First-principles data

[transition-state theory on optB88-vdW//r²SCAN+rVV10] bare Co(0001) slab, MoCl5 adsorbed on a full inhibitor layer of (dimethylamino)trimethylsilane (bound by SiMe3(NMe2) → SiC5H14N* + ½ H2; 2.0 per nm²), 1.47 nm² surface unit cell (remark: not checked against measurements; the inhibitors move aside, over an unknown barrier; with estimated vibrations): Arrhenius desorption activation energy of the intact molecule at 400 °C = 3.94 eV, log10(k_des/s⁻¹) for molecular desorption at 250 °C = -20.1, log10(k_des/s⁻¹) for molecular desorption at 400 °C = -11.6, log10(k_des/s⁻¹) for molecular desorption at 550 °C = -6.2
[transition-state theory on r²SCAN+rVV10] bare Ru(0001) slab, tetrakis(dimethylamido)hafnium adsorbed on a full inhibitor layer of 2,2,6,6-tetramethyl-3,5-heptanedione (enol) (bound by Hthd → C11H19O2* + ½ H2; 1.9 per nm²), less one molecule per cell,, 1.57 nm² surface unit cell (remark: not checked against measurements; with estimated vibrations): Arrhenius desorption activation energy of the intact molecule at 250 °C = 1.27 eV, log10 of the attempt frequency for molecular desorption in s⁻¹ at 250 °C = 23.6, log10(k_des/s⁻¹) for molecular desorption at 150 °C = 8.4, log10(k_des/s⁻¹) for molecular desorption at 250 °C = 11.4
[transition-state theory on optB88-vdW//r²SCAN+rVV10] amorphous Al2O3 film surface with an areal OH density of 7.2/nm², MoCl5 adsorbed on a full inhibitor layer of methanesulfonic acid (bound by MeSO3H + OH* → CH3SO3* + H2O; 3.6 per nm²), 1.11 nm² surface unit cell (remark: not checked against measurements; one patch of a glass that a learned potential made; the slab has a lower form; with estimated vibrations): Arrhenius desorption activation energy of the intact molecule at 400 °C = 1.05 eV, log10(k_des/s⁻¹) for molecular desorption at 250 °C = 9.3, log10(k_des/s⁻¹) for molecular desorption at 400 °C = 11.5, log10(k_des/s⁻¹) for molecular desorption at 550 °C = 13.0
[transition-state theory on ωB97M-V//r²SCAN+rVV10] methylated a-SiO2 representing SiOCH, with surface densities of 2.8 nm⁻² for Si-CH3 and 1.4 nm⁻² for OH, 1,2-ethanedithiol adsorbed, 1.45 nm² surface unit cell (remark: not checked against measurements; one patch of a glass that a learned potential made; the slab may have a lower form): Arrhenius desorption activation energy of the intact molecule at 250 °C = 0.70 eV, log10(k_des/s⁻¹) for molecular desorption at 150 °C = 8.0, log10(k_des/s⁻¹) for molecular desorption at 250 °C = 9.6, log10(k_des/s⁻¹) for molecular desorption at 350 °C = 10.7, log10(k_des/s⁻¹) for molecular desorption at 450 °C = 11.4
[transition-state theory on r²SCAN+rVV10] β-Si3N4(0001) with 6.0 OH and 6.0 NH per nm², bis(acetylacetonato)dioxomolybdenum adsorbed, 1.50 nm² cell (remark: not checked against measurements; the slab has a lower form): Arrhenius desorption activation energy of the intact molecule at 250 °C = 1.30 eV, log10 of the attempt frequency for molecular desorption in s⁻¹ at 250 °C = 19.5, log10(k_des/s⁻¹) for molecular desorption at 150 °C = 4.0, log10(k_des/s⁻¹) for molecular desorption at 250 °C = 7.0, log10(k_des/s⁻¹) for molecular desorption at 350 °C = 9.0, log10(k_des/s⁻¹) for molecular desorption at 450 °C = 10.4
[transition-state theory on optB88-vdW//r²SCAN+rVV10] bare W(110) slab, HfCl4 adsorbed on a full inhibitor layer of 3-hexyne (bound by hexyne → C6H9* + ½ H2; 3.4 per nm²), less one molecule per cell,, 1.48 nm² surface unit cell (remark: not checked against measurements; with estimated vibrations): Arrhenius desorption activation energy of the intact molecule at 250 °C = 0.62 eV, log10(k_des/s⁻¹) for molecular desorption at 150 °C = 9.1, log10(k_des/s⁻¹) for molecular desorption at 250 °C = 10.5, log10(k_des/s⁻¹) for molecular desorption at 350 °C = 11.4
[transition-state theory on HSE06-D3(BJ)//r²SCAN+rVV10] amorphous HfO2 with 6.7 OH per nm², ethanol adsorbed, 1.19 nm² cell (remark: not checked against measurements; one patch of a glass that a learned potential made): Arrhenius desorption activation energy of the intact molecule at 250 °C = 1.06 eV, log10(k_des/s⁻¹) for molecular desorption at 150 °C = 4.9, log10(k_des/s⁻¹) for molecular desorption at 250 °C = 7.3, log10(k_des/s⁻¹) for molecular desorption at 350 °C = 9.0, log10(k_des/s⁻¹) for molecular desorption at 450 °C = 10.1
[transition-state theory on optB88-vdW//r²SCAN+rVV10] bare C54-TiSi2(001), H2O adsorbed on a full inhibitor layer of (dimethylamino)trimethylsilane (bound by SiMe3(NMe2) → SiC3H9* + C2H6N*; 1.3 per nm²), 1.57 nm² cell (remark: r2SCAN+rVV10 missed its lab check on layers' densities and losses; the slab has a lower form): Arrhenius desorption activation energy of the intact molecule at 250 °C = 0.54 eV, log10(k_des/s⁻¹) for molecular desorption at 150 °C = 9.3, log10(k_des/s⁻¹) for molecular desorption at 250 °C = 10.5, log10(k_des/s⁻¹) for molecular desorption at 350 °C = 11.3, log10(k_des/s⁻¹) for molecular desorption at 450 °C = 11.9
[transition-state theory on optB88-vdW//r²SCAN+rVV10] bare TiN(100), MoCl5 adsorbed on a full inhibitor layer of hexanethiol (bound by HexSH → C6H13S* + ½ H2; 5.6 per nm²), less one molecule per cell,, 1.78 nm² cell (remark: not checked against measurements; the adsorbed precursor is ionized, so this holds only at about one per cell; with estimated vibrations): Arrhenius desorption activation energy of the intact molecule at 400 °C = 1.10 eV, log10(k_des/s⁻¹) for molecular desorption at 250 °C = 6.2, log10(k_des/s⁻¹) for molecular desorption at 400 °C = 8.6, log10(k_des/s⁻¹) for molecular desorption at 550 °C = 10.1
[transition-state theory on HSE06-D3(BJ)//r²SCAN+rVV10] amorphous Ta2O5 with 4.7 OH per nm², bis(ethylcyclopentadienyl)ruthenium adsorbed on a full inhibitor layer of butanethiol (bound by BuSH + OH* → C4H9S* + H2O; 3.1 per nm²), 1.27 nm² cell (remark: not checked against measurements; one patch of a glass that a learned potential made; the slab has a lower form; with estimated vibrations): Arrhenius desorption activation energy of the intact molecule at 250 °C = 0.76 eV, log10(k_des/s⁻¹) for molecular desorption at 150 °C = 9.2, log10(k_des/s⁻¹) for molecular desorption at 250 °C = 11.0, log10(k_des/s⁻¹) for molecular desorption at 350 °C = 12.1
[transition-state theory on rev-vdW-DF2//r²SCAN+rVV10] clean (010) surface of orthorhombic NiSi (Pnma, b < a and b < c), HfCl4 adsorbed on a full inhibitor layer of (dimethylamino)trimethylsilane (bound by SiMe3(NMe2) → SiC5H14N* + ½ H2; 0.9 per nm²), 1.13 nm² surface unit cell (remark: not checked against measurements; the slab has a lower form; with estimated vibrations): Arrhenius desorption activation energy of the intact molecule at 250 °C = 1.33 eV, log10(k_des/s⁻¹) for molecular desorption at 150 °C = 2.2, log10(k_des/s⁻¹) for molecular desorption at 250 °C = 5.2, log10(k_des/s⁻¹) for molecular desorption at 350 °C = 7.2
[transition-state theory on rev-vdW-DF2//r²SCAN+rVV10] amorphous InGaZnO4 film surface with an areal OH density of 6.9/nm², Mo(CO)6 adsorbed, 1.16 nm² surface unit cell (remark: not checked against measurements; one patch of a glass that a learned potential made; the slab has a lower form): Arrhenius desorption activation energy of the intact molecule at 250 °C = 0.51 eV, log10(k_des/s⁻¹) for molecular desorption at 150 °C = 10.9, log10(k_des/s⁻¹) for molecular desorption at 250 °C = 12.1, log10(k_des/s⁻¹) for molecular desorption at 350 °C = 12.9
[transition-state theory on rev-vdW-DF2//r²SCAN+rVV10] bare Mo(110) slab, H2O adsorbed on a full inhibitor layer of aniline (bound by aniline → C6H6N* + ½ H2; 2.6 per nm²), 1.54 nm² surface unit cell (remark: r2SCAN+rVV10 missed its lab check on layers' densities and losses): Arrhenius desorption activation energy of the intact molecule at 250 °C = 0.13 eV, log10(k_des/s⁻¹) for molecular desorption at 150 °C = 12.2, log10(k_des/s⁻¹) for molecular desorption at 250 °C = 12.6, log10(k_des/s⁻¹) for molecular desorption at 350 °C = 12.8, log10(k_des/s⁻¹) for molecular desorption at 450 °C = 12.9
[transition-state theory on HSE06-D3(BJ)//r²SCAN+rVV10] Si(100)-(2×1) with two H per dimer, one on each dimer atom, tetrakis(dimethylamido)molybdenum adsorbed, 1.18 nm² surface unit cell (remark: not checked against measurements; an electron probably moves on adsorption): Arrhenius desorption activation energy of the intact molecule at 250 °C = 0.72 eV, log10(k_des/s⁻¹) for molecular desorption at 150 °C = 9.6, log10(k_des/s⁻¹) for molecular desorption at 250 °C = 11.3, log10(k_des/s⁻¹) for molecular desorption at 350 °C = 12.4, log10(k_des/s⁻¹) for molecular desorption at 450 °C = 13.1
[transition-state theory on rev-vdW-DF2//r²SCAN+rVV10] bare Si0.5Ge0.5(100) slab whose surface dimers are buckled with p(2×2) periodicity, SiH2Cl2 adsorbed, 1.22 nm² surface unit cell (remark: not checked against measurements; a lower, reacted state exists; one random arrangement of the alloy): Arrhenius desorption activation energy of the intact molecule at 250 °C = 0.31 eV, log10(k_des/s⁻¹) for molecular desorption at 150 °C = 12.0, log10(k_des/s⁻¹) for molecular desorption at 250 °C = 12.7
[transition-state theory on ωB97M-V//r²SCAN+rVV10] AlN(0001) with 75% of the surface Al atoms bearing NH2 and 25% bearing NH3, MoF6 adsorbed, 1.00 nm² surface unit cell (remark: not checked against measurements; includes a surface proton's move; the polar slab has an unscreened field): Arrhenius desorption activation energy of the intact molecule at 250 °C = 1.38 eV, log10(k_des/s⁻¹) for molecular desorption at 150 °C = 2.9, log10(k_des/s⁻¹) for molecular desorption at 250 °C = 6.0, log10(k_des/s⁻¹) for molecular desorption at 350 °C = 8.2, log10(k_des/s⁻¹) for molecular desorption at 450 °C = 9.7
[transition-state theory on HSE06-D3(BJ)//r²SCAN+rVV10] amorphous TiO2 film surface with an areal OH density of 4.1/nm², H2 adsorbed on a full inhibitor layer of ethanol (bound by EtOH + OH* → C2H5O* + H2O; 4.1 per nm²), 1.46 nm² surface unit cell (remark: r2SCAN+rVV10 missed its lab check on layers' densities and losses; one patch of a glass that a learned potential made): Arrhenius desorption activation energy of the intact molecule at 250 °C = 0.02 eV, log10(k_des/s⁻¹) for molecular desorption at 150 °C = 12.4, log10(k_des/s⁻¹) for molecular desorption at 250 °C = 12.5, log10(k_des/s⁻¹) for molecular desorption at 350 °C = 12.5, log10(k_des/s⁻¹) for molecular desorption at 450 °C = 12.5
[transition-state theory on HSE06-D3(BJ)//r²SCAN+rVV10] amorphous WO3 with 4.1 × 10¹⁴ OH/cm² (model of W native oxide), trimethoxy(propyl)silane adsorbed, 1.46 nm² surface unit cell (remark: not checked against measurements; one patch of a glass that a learned potential made): Arrhenius desorption activation energy of the intact molecule at 250 °C = 1.11 eV, log10(k_des/s⁻¹) for molecular desorption at 150 °C = 6.6, log10(k_des/s⁻¹) for molecular desorption at 250 °C = 9.2, log10(k_des/s⁻¹) for molecular desorption at 350 °C = 10.9, log10(k_des/s⁻¹) for molecular desorption at 450 °C = 12.1
[transition-state theory on HSE06-D3(BJ)//r²SCAN+rVV10] hydroxylated monoclinic ZrO2 (-111) surface with a bridging OH density of 4.5 nm⁻², MoO2Cl2 adsorbed on a full inhibitor layer of butanal (bound by butanal + H* → C4H9O*; 3.0 per nm²), less one molecule per cell,, 1.33 nm² surface unit cell (remark: not checked against measurements; with estimated vibrations): Arrhenius desorption activation energy of the intact molecule at 400 °C = 2.44 eV, log10(k_des/s⁻¹) for molecular desorption at 250 °C = -4.8, log10(k_des/s⁻¹) for molecular desorption at 400 °C = 0.4, log10(k_des/s⁻¹) for molecular desorption at 550 °C = 3.7